{"compound": "amorphous InGaZnO4 quenched at 3 K/ps", "system": "O atom (bonded to 1 In and 3 Ga; 2.39 Å from the defect) at an O vacancy (charge +2; the missing O was bonded to 2 In and 2 Ga; nearest metals Ga at 2.0 Å, Ga at 2.3 Å, In at 2.5 Å, In at 2.5 Å and Ga at 3.0 Å)", "method": "DFT (r2SCAN)", "remark": "such values missed their lab check; a learned potential made the glass", "¹⁷O C_Q [MHz]": 3.10, "quadrupolar asymmetry parameter ηQ": 0.47}